Simulation summary

Task: estimate the r2SCAN meta-GGA result for CoUSe3 in Pnma.
Answer: plasma frequency 0.89 eV, v_F,rms 1.49 ×10⁵ m/s, product of resistivity and mean free path 99.8 ×10⁻¹⁶ Ω m², lowest free-carrier plasma energy 0.74 eV, max. plasma freq. 0.97 eV and ρ × λ (best axis) 83.1 ×10⁻¹⁶ Ω m²